DFT results

Calculations on a surface W atom (bonded to H and 10 W, and to C of the adsorbate; level with the adsorbate-free surface's top heavy atom) beside reacted thiophene (split into C4H4 (on W) and S (on W)) on bare W(110) slab (at a coverage of 0.88/nm²) with r²SCAN on r²SCAN+rVV10 geometries (remark: other products may be lower) yield a net Bader charge of the tungsten atom in the ground state of 0.14 e and a Bader charge of W with the core hole (hole charge included) of -0.44 e.
Calculations on W diffusion via vacancies in tantalum (Ta) (Im-3m) (on the Ta sublattice, in a pair with one Ta vacancy) with r2SCAN yield a Bader charge of W in the lowest-energy configuration of -1.03 e, a magnetic moment of W in the lowest-energy state of 0.0 μ_B, a ground-state relaxation volume of -10.0 Å3 and a shortest W–Ta interatomic distance in the most stable configuration of 2.79 Å.
Calculations on a W interstitial (W_i) in wurtzite gallium nitride (charge +4, atom: W with 5 N at 1.78 to 2.24 Å and 5 Ga at 2.42 to 2.65 Å, part of the defect) with r2SCAN yield a net Bader charge on W in the ground state of 1.73 e.
With r²SCAN+rVV10, we obtain for one W atom on a substrate-free 1T-HfSe2 single layer with an isolated Se vacancy in the upper atomic plane of Se (adsorption site on approach from below) a net Bader charge of W of 0.15 e, a shortest W-Se distance of 2.42 Å and a shortest W-Hf distance of 2.81 Å.
With r2SCAN, we obtain for W migration by the interstitial mechanism in NbC (Fm-3m) a Bader charge of W in the lowest-energy configuration of 0.92 e, a magnetic moment of W in the lowest-energy state of 0.0 μ_B, a ground-state relaxation volume of 27.1 Å3, a shortest W–C interatomic distance in the most stable configuration of 1.98 Å and a shortest W–Nb interatomic distance in the most stable configuration of 2.28 Å.
With r2SCAN, we obtain for W migration by the vacancy mechanism in Ti2CN (I41/amd) (an ordered alloy, on Ti's site, paired with a vacancy of Ti) a Bader charge on W at the saddle point of 1.85 e, a m_W at the TS of 0.0 μ_B, a transition-state relaxation volume of 5.7 Å3, a minimum W-N distance at the transition state of 1.89 Å and a minimum W-C distance at the transition state of 2.12 Å.
With r2SCAN, we obtain for a W atom (bonded to 10 W at 2.64 to 3.25 Å and 1 Hf at 2.70 Å; in the electrode's outer plane) in a stack of W(110)/amorphous HfO2/W(110) stack (remark: one small model of the interface; the stack has a lower, rebuilt form) a ground-state net Bader charge on the tungsten atom of -0.37 e.
With r2SCAN, we obtain for W_Au at the ISF on the (111) plane in gold (Au) (Fm-3m) a Q_Bader(W), site nearest the fault plane of 1.18 e, a nearest-neighbor distance of W on the site nearest the fault plane of 2.87 Å, a net atomic charge of W from Bader analysis, far from the fault of 1.18 e, a shortest interatomic distance to W at a site far from the fault of 2.862 Å and a defect relaxation volume away from the fault, in the bulk-like region of -1.4 Å3.